Relaxed structures from a DFT study of interstitial Mg at the perfect basal screw dislocation in AlN (P63mc)

They can include metastable forms and reference structures, such as a clean host or a free molecule. Learned potentials proposed many of the starting structures, and made any amorphous part.

The defect in the dipole's cell (Al288MgN288), relaxed in r2SCAN:
577
Lattice="16.2484 -14.9327 1.5532 16.1962 14.9327 -1.5536 0 0 12.4276" pbc="T T T"
N 22.732 7.215 -0.714
Al 10.13 7.763 -0.591
Al 20.937 7.777 -0.492
N 20.937 9.672 -0.471
Al 11.936 10.235 -0.453
N 20.989 4.682 -0.356
Al 11.944 5.283 -0.374
N 11.927 7.181 -0.432
N 17.331 7.176 -0.363
Al 15.537 7.764 -0.355
N 15.535 9.66 -0.367
Al 17.33 10.25 -0.363
N 15.547 4.688 -0.26
Al 17.343 5.278 -0.267
N 17.324 12.147 -0.303
Al 15.531 12.734 -0.283
N 11.924 2.195 -0.144
N 17.32 2.193 -0.05
Al 15.534 2.789 -0.095
Al 23.903 2.983 -0.121
Al 20.935 2.76 0.026
N 15.55 -0.297 0.149
Al 29.066 2.789 0.088
Al 11.954 0.293 0.171
Al 17.338 0.294 0.153
N 25.551 2.12 0.222
N 3.774 2.196 0.166
N 17.344 -2.793 0.319
Al 15.555 -2.194 0.284
N 20.88 -0.371 0.283
N 11.965 -2.784 0.355
Al 20.92 -2.241 0.442
N 10.194 -0.304 0.353
Al 10.174 -2.19 0.492
Al 22.641 0.207 0.469
N 22.531 2.016 0.515
Al 7.443 2.788 0.513
Al 25.501 5.318 0.519
N 10.173 -5.238 0.596
N 7.441 4.684 0.582
Al 22.758 -4.668 0.661
N 22.746 -2.754 0.667
N 23.742 4.687 0.806
Al 23.656 7.754 0.828
N 26.381 -5.267 0.938
Al 6.54 -4.679 0.903
N 6.523 -2.777 0.942
N 9.214 7.172 0.948
Al 26.398 -2.226 1.046
Al 9.225 5.271 0.96
N 20.033 7.167 1.081
Al 12.839 7.76 1.128
N 12.841 9.652 1.108
Al 20.031 10.245 1.103
N 28.187 -2.808 1.182
Al 4.733 -2.204 1.156
N 26.424 -0.351 1.179
N 9.176 2.19 1.246
N 12.849 4.69 1.206
Al 20.051 5.268 1.198
N 14.633 7.175 1.199
Al 18.237 7.759 1.18
N 18.235 9.657 1.18
Al 14.635 10.244 1.187
Al 6.48 0.322 1.287
Al 28.189 0.279 1.349
N 18.245 4.688 1.297
Al 14.642 5.279 1.274
N 14.633 12.14 1.257
Al 18.228 12.733 1.257
N 4.718 -0.306 1.355
N 31.776 -0.3 1.401
Al 1.12 0.296 1.435
Al 12.836 2.794 1.395
N 14.619 2.197 1.471
Al 18.192 2.785 1.503
N 14.657 -12.741 1.614
N 19.93 2.16 1.563
N 28.202 2.178 1.636
Al 18.243 -12.14 1.67
N 12.866 -0.297 1.74
N 18.212 -0.321 1.74
Al 14.645 0.296 1.683
N 12.875 -10.247 1.847
N 18.259 -10.241 1.819
Al 14.668 -9.655 1.811
N 14.655 -2.788 1.849
Al 19.995 0.272 1.796
Al 4.683 2.803 1.763
Al 26.44 2.788 1.761
Al 20.049 -9.644 1.92
N 14.662 -7.759 1.895
Al 18.25 -7.174 1.928
N 18.247 -5.284 1.932
Al 14.66 -4.682 1.913
Al 12.865 -2.191 1.885
Al 18.235 -2.212 1.876
Al 9.219 0.275 1.897
N 6.435 2.174 1.928
N 20.049 -7.75 2.023
Al 12.871 -7.163 1.952
N 12.867 -5.271 1.98
Al 20.041 -4.709 2.021
N 20.02 -2.828 1.987
N 26.401 4.677 2.028
N 9.27 -7.729 2.111
N 9.236 -2.773 2.089
Mg 23.758 2.017 2.093
Al 6.506 5.267 2.125
Al 23.667 -7.173 2.249
N 23.672 -5.268 2.234
Al 9.251 -4.672 2.168
Al 23.673 -2.183 2.246
N 23.711 -0.255 2.165
N 7.459 -5.272 2.434
N 22.747 7.108 2.4
Al 25.466 -4.689 2.481
Al 7.453 -2.189 2.483
Al 22.765 5.174 2.465
Al 10.132 7.756 2.517
N 25.458 -2.786 2.57
N 10.157 4.685 2.561
Al 20.953 7.737 2.612
N 20.948 9.644 2.633
N 3.823 -2.791 2.711
N 7.498 -0.295 2.697
Al 11.944 5.282 2.733
N 11.929 7.178 2.676
N 17.328 7.176 2.742
N 15.535 9.658 2.741
Al 11.936 10.23 2.656
Al 17.331 10.245 2.741
Al 29.088 -2.211 2.762
Al 25.537 0.187 2.769
Al 10.151 2.798 2.787
N 20.961 4.644 2.753
N 15.537 4.689 2.846
Al 17.332 5.281 2.835
Al 15.535 7.763 2.751
N 17.326 12.142 2.803
Al 15.534 12.73 2.825
N 29.093 -0.314 2.896
N 2.026 -0.301 2.963
Al 3.808 0.305 2.956
Al 30.878 0.286 2.973
N 11.924 2.195 2.962
Al 15.507 2.791 3.016
N 17.276 2.189 3.066
Al 20.869 2.731 3.084
N 17.346 -12.739 3.198
Al 15.559 -12.148 3.191
N 25.464 2.111 3.24
Al 29.089 2.784 3.206
N 15.567 -10.25 3.349
N 15.534 -0.302 3.26
Al 11.953 0.293 3.277
Al 17.317 0.29 3.263
N 3.776 2.196 3.273
Al 17.357 -9.655 3.38
Al 11.987 -9.647 3.438
N 17.337 -2.799 3.434
Al 15.549 -2.197 3.393
N 20.874 -0.387 3.398
N 20.958 -10.231 3.474
N 11.966 -7.752 3.511
N 17.352 -7.761 3.472
Al 15.56 -7.168 3.451
N 15.556 -5.276 3.467
Al 11.964 -4.682 3.541
Al 17.349 -4.69 3.479
N 11.961 -2.792 3.462
N 10.194 -0.303 3.458
N 22.472 1.997 3.49
Al 20.959 -7.173 3.598
N 20.961 -5.276 3.595
Al 20.913 -2.254 3.551
Al 10.174 -2.188 3.598
Al 7.444 2.789 3.62
Al 25.45 5.256 3.64
Al 10.171 -7.16 3.663
N 10.168 -5.265 3.704
Al 22.638 0.181 3.681
N 7.441 4.684 3.69
N 22.753 -7.766 3.776
Al 22.754 -4.683 3.768
N 22.737 -2.777 3.773
Al 23.649 7.748 3.922
N 26.383 -5.277 4.048
Al 6.539 -4.676 4.008
N 6.523 -2.778 4.048
N 23.682 4.623 4.074
Al 9.226 5.27 4.068
N 9.215 7.17 4.057
Al 26.399 -2.236 4.173
N 20.027 7.165 4.184
Al 12.837 7.761 4.237
N 12.839 9.654 4.219
Al 20.03 10.243 4.201
N 28.189 -2.812 4.292
Al 4.733 -2.202 4.262
N 26.43 -0.351 4.32
N 12.846 4.689 4.315
Al 20.028 5.267 4.296
N 14.631 7.177 4.307
Al 18.232 7.76 4.283
N 18.234 9.657 4.287
Al 14.633 10.244 4.294
Al 6.48 0.324 4.393
N 9.177 2.191 4.353
N 18.226 4.69 4.401
Al 14.637 5.281 4.382
N 14.633 12.139 4.364
Al 18.228 12.732 4.363
N 4.719 -0.305 4.462
N 31.783 -0.305 4.51
Al 1.124 0.294 4.542
Al 28.193 0.274 4.466
Al 12.83 2.795 4.506
N 14.609 2.196 4.587
Al 18.164 2.789 4.601
N 14.672 -12.748 4.731
N 19.901 2.172 4.655
N 28.166 2.178 4.733
Al 23.583 2.751 4.662
Al 18.246 -12.14 4.777
N 12.861 -0.299 4.848
N 18.206 -0.318 4.848
Al 14.639 0.295 4.794
Al 26.391 2.787 4.799
N 18.261 -10.242 4.926
Al 14.676 -9.653 4.92
Al 19.983 0.286 4.896
Al 4.683 2.804 4.871
N 12.89 -10.252 4.96
Al 20.05 -9.646 5.028
N 14.663 -7.758 5.003
Al 18.253 -7.171 5.036
N 18.249 -5.28 5.042
Al 14.66 -4.681 5.02
N 14.653 -2.788 4.959
Al 12.862 -2.193 4.991
Al 18.234 -2.209 4.986
Al 9.22 0.278 5.003
N 6.435 2.175 5.035
N 20.049 -7.753 5.132
Al 12.871 -7.161 5.058
N 12.868 -5.271 5.086
Al 20.044 -4.701 5.137
N 20.023 -2.814 5.111
N 26.405 4.672 5.124
N 9.249 -7.771 5.221
N 9.236 -2.773 5.193
N 23.696 -0.338 5.244
Al 6.506 5.267 5.234
N 23.671 -5.273 5.343
Al 9.249 -4.672 5.268
Al 23.667 -7.176 5.358
Al 23.671 -2.224 5.358
N 7.458 -5.277 5.531
N 22.726 7.182 5.508
Al 25.469 -4.7 5.592
Al 7.454 -2.184 5.588
Al 22.714 5.295 5.597
Al 10.133 7.756 5.628
N 25.46 -2.806 5.68
N 10.157 4.684 5.67
Al 20.929 7.767 5.718
N 20.939 9.665 5.741
N 3.822 -2.792 5.812
N 7.499 -0.292 5.801
Al 25.431 0.264 5.831
Al 11.944 5.282 5.842
N 11.93 7.177 5.785
N 17.323 7.18 5.848
N 15.532 9.661 5.848
Al 11.931 10.242 5.762
Al 17.327 10.25 5.846
Al 29.091 -2.207 5.869
Al 10.151 2.798 5.897
N 20.932 4.693 5.863
Al 17.324 5.285 5.943
Al 15.53 7.766 5.858
N 17.323 12.146 5.909
Al 15.531 12.735 5.932
N 29.104 -0.31 6.001
N 15.532 4.69 5.954
N 2.027 -0.301 6.072
Al 3.808 0.307 6.063
Al 30.883 0.29 6.078
N 11.923 2.196 6.074
Al 15.507 2.792 6.128
Al 20.848 2.783 6.134
N 22.572 2.135 6.173
N 17.279 2.193 6.18
N 17.354 -12.742 6.306
Al 15.572 -12.145 6.299
N 25.328 2.219 6.279
Al 29.09 2.798 6.291
N 15.536 -0.299 6.369
Al 11.953 0.295 6.385
Al 17.32 0.296 6.372
N 3.776 2.197 6.381
N 15.576 -10.248 6.456
Al 17.363 -9.65 6.488
Al 11.985 -9.643 6.534
N 17.339 -2.791 6.545
Al 15.549 -2.194 6.5
N 20.917 -0.323 6.496
N 20.959 -10.231 6.581
N 17.356 -7.757 6.58
N 11.962 -7.747 6.613
Al 15.564 -7.164 6.557
N 15.559 -5.271 6.574
Al 11.964 -4.678 6.644
Al 17.352 -4.683 6.588
N 11.961 -2.788 6.569
N 10.194 -0.3 6.564
Al 20.959 -7.172 6.707
N 20.962 -5.277 6.704
Al 10.175 -2.183 6.702
Al 20.937 -2.212 6.659
Al 22.683 0.297 6.67
Al 7.443 2.789 6.729
Al 25.455 5.31 6.716
Al 10.166 -7.154 6.754
N 10.168 -5.259 6.8
N 7.441 4.684 6.797
N 22.753 -7.766 6.885
Al 22.753 -4.685 6.88
N 22.736 -2.788 6.888
Al 23.651 7.814 7.017
Al 6.535 -4.666 7.107
N 6.521 -2.769 7.148
N 23.679 4.703 7.117
N 26.385 -5.28 7.158
Al 9.226 5.269 7.176
N 9.215 7.168 7.165
Al 26.39 -2.193 7.258
N 20.011 7.191 7.291
Al 12.836 7.766 7.344
N 12.836 9.661 7.324
Al 20.021 10.26 7.308
N 28.178 -2.794 7.396
Al 4.731 -2.199 7.365
N 26.411 -0.291 7.366
Al 23.668 2.805 7.396
N 12.849 4.69 7.425
Al 20.005 5.298 7.408
N 14.631 7.179 7.416
Al 18.22 7.772 7.391
N 18.227 9.667 7.393
Al 14.631 10.249 7.401
Al 6.48 0.324 7.501
N 9.175 2.191 7.461
N 18.222 4.694 7.507
Al 14.641 5.282 7.494
N 14.626 12.147 7.47
Al 18.224 12.738 7.469
N 4.719 -0.303 7.568
N 31.779 -0.299 7.618
Al 1.121 0.297 7.649
Al 28.186 0.291 7.552
Al 12.835 2.795 7.617
N 14.619 2.199 7.702
N 19.959 2.201 7.735
Al 18.194 2.794 7.702
N 14.671 -12.743 7.828
N 28.179 2.195 7.807
Al 18.247 -12.139 7.886
Al 14.642 0.299 7.903
Al 26.436 2.848 7.852
N 18.261 -10.241 8.034
Al 14.681 -9.647 8.022
N 12.864 -0.295 7.956
N 18.233 -0.301 7.95
Al 20.015 0.31 8.002
Al 4.683 2.804 7.979
N 12.895 -10.24 8.054
Al 20.05 -9.645 8.136
N 14.665 -7.753 8.106
Al 18.256 -7.165 8.144
N 18.256 -5.271 8.149
Al 14.662 -4.676 8.126
N 14.655 -2.784 8.067
Al 12.864 -2.189 8.098
Al 18.244 -2.197 8.09
Al 9.22 0.276 8.113
N 6.434 2.175 8.143
N 20.049 -7.754 8.239
Al 12.875 -7.152 8.158
N 12.869 -5.263 8.189
Al 20.05 -4.682 8.241
N 20.037 -2.787 8.213
N 26.415 4.726 8.194
N 9.247 -7.727 8.319
N 9.241 -2.757 8.295
N 23.711 -0.281 8.3
Al 6.506 5.268 8.341
Al 9.256 -4.652 8.367
Al 23.67 -2.18 8.447
Al 23.67 -7.174 8.466
N 23.677 -5.272 8.45
N 7.465 -5.23 8.631
Al 22.699 5.401 8.61
N 22.706 7.276 8.571
Al 25.469 -4.679 8.692
Al 7.453 -2.186 8.695
Al 10.131 7.762 8.732
N 25.46 -2.776 8.773
N 10.158 4.684 8.777
Al 20.914 7.801 8.821
N 20.926 9.691 8.849
N 3.819 -2.779 8.918
N 7.498 -0.293 8.91
Al 25.461 0.308 8.904
Al 11.944 5.283 8.949
N 11.927 7.179 8.89
Al 11.928 10.248 8.868
Al 29.082 -2.195 8.974
N 22.648 2.208 9.021
Al 10.151 2.798 9.005
N 20.943 4.736 8.954
N 17.328 7.18 8.961
Al 15.533 7.767 8.967
N 15.533 9.663 8.954
Al 17.327 10.254 8.956
N 17.322 12.15 9.016
Al 15.529 12.738 9.037
N 29.083 -0.296 9.102
N 15.544 4.69 9.064
Al 17.337 5.283 9.059
N 2.024 -0.297 9.178
Al 3.807 0.307 9.17
Al 30.87 0.295 9.184
N 11.924 2.196 9.181
Al 15.533 2.791 9.237
Al 20.913 2.832 9.212
N 17.322 2.199 9.29
N 25.474 2.228 9.304
N 17.346 -12.738 9.413
Al 15.561 -12.142 9.406
Al 29.062 2.8 9.406
N 15.549 -0.294 9.473
Al 11.954 0.295 9.494
Al 17.336 0.3 9.477
N 3.774 2.197 9.487
N 15.571 -10.245 9.562
Al 11.999 -9.621 9.629
Al 17.36 -9.649 9.594
N 17.344 -2.786 9.646
Al 15.554 -2.191 9.606
N 20.962 -0.286 9.597
N 20.959 -10.231 9.689
N 17.354 -7.756 9.684
N 11.972 -7.73 9.714
Al 15.562 -7.162 9.665
N 15.559 -5.269 9.68
Al 17.353 -4.679 9.693
N 11.965 -2.781 9.676
N 10.194 -0.3 9.674
Al 22.731 0.391 9.73
Al 20.961 -7.171 9.81
Al 10.183 -7.117 9.847
N 20.968 -5.275 9.803
Al 11.97 -4.669 9.751
Al 10.176 -2.185 9.812
Al 20.956 -2.188 9.762
Al 7.443 2.788 9.835
Al 25.513 5.399 9.796
N 10.174 -5.232 9.899
N 7.441 4.684 9.904
N 22.754 -7.766 9.992
Al 22.757 -4.675 9.979
N 22.747 -2.774 9.981
Al 23.88 3.09 10
N 23.714 4.972 10.052
Al 23.657 7.773 10.124
Al 6.534 -4.669 10.222
N 26.381 -5.271 10.261
N 6.521 -2.768 10.259
Al 9.225 5.272 10.281
N 9.214 7.173 10.27
Al 26.383 -2.181 10.36
N 20.027 7.191 10.405
Al 12.838 7.765 10.448
N 12.838 9.658 10.426
Al 20.022 10.261 10.424
N 28.172 -2.787 10.502
Al 4.73 -2.2 10.474
N 26.39 -0.278 10.477
N 12.851 4.69 10.53
Al 20.042 5.292 10.527
N 14.632 7.177 10.522
Al 18.231 7.77 10.502
N 18.229 9.666 10.501
Al 14.633 10.248 10.508
Al 6.479 0.322 10.608
N 9.175 2.191 10.568
N 18.254 4.689 10.619
Al 14.643 5.28 10.599
N 14.629 12.145 10.576
Al 18.224 12.739 10.578
N 4.718 -0.303 10.675
N 31.775 -0.297 10.721
Al 28.172 0.3 10.665
Al 12.839 2.795 10.719
Al 1.118 0.298 10.755
N 14.624 2.198 10.8
Al 18.256 2.786 10.818
N 14.653 -12.738 10.936
N 20.064 2.199 10.856
N 28.149 2.2 10.933
Al 18.244 -12.138 10.992
Al 14.647 0.299 11.007
Al 26.357 2.8 11.027
N 18.259 -10.24 11.141
Al 14.672 -9.649 11.13
N 12.868 -0.294 11.062
N 18.246 -0.298 11.05
Al 20.035 0.298 11.108
Al 4.682 2.803 11.085
N 12.881 -10.237 11.16
Al 20.05 -9.644 11.242
N 14.663 -7.754 11.213
Al 18.254 -7.168 11.249
Al 14.661 -4.677 11.234
N 14.657 -2.784 11.171
Al 12.867 -2.188 11.206
Al 18.25 -2.198 11.192
Al 9.219 0.275 11.22
N 6.434 2.174 11.25
N 20.049 -7.751 11.345
Al 12.872 -7.153 11.271
N 12.868 -5.263 11.3
N 18.254 -5.276 11.253
Al 20.049 -4.692 11.335
N 20.037 -2.804 11.296
N 26.383 4.703 11.31
N 9.29 -7.663 11.419
N 9.239 -2.767 11.406
N 23.682 -0.258 11.423
Al 6.506 5.267 11.446
Al 9.253 -4.668 11.481
Al 23.664 -2.172 11.54
Al 23.668 -7.169 11.572
N 23.673 -5.264 11.557
N 7.461 -5.251 11.746
Al 22.76 5.329 11.727
Al 25.466 -4.677 11.795
Al 7.453 -2.19 11.804
N 25.454 -2.771 11.877
N 10.157 4.685 11.882
N 3.819 -2.778 12.031
N 7.497 -0.294 12.018
Al 29.084 -2.2 12.08
Al 25.457 0.261 12.061
Al 10.152 2.798 12.109
N 29.087 -0.301 12.205
N 2.022 -0.296 12.284
Al 3.806 0.305 12.277
Al 30.872 0.293 12.29
N 17.343 -12.737 12.518
Al 15.556 -12.144 12.511
N 15.566 -10.247 12.669
Al 17.356 -9.653 12.701
Al 11.982 -9.644 12.746
N 20.958 -10.231 12.795
N 17.352 -7.76 12.79
N 11.969 -7.746 12.828
Al 15.56 -7.166 12.772
N 15.558 -5.273 12.787
Al 17.352 -4.686 12.797
Al 20.961 -7.169 12.916
N 20.967 -5.27 12.909
Al 11.969 -4.672 12.862
Al 10.185 -7.124 12.977
N 22.753 -7.765 13.097
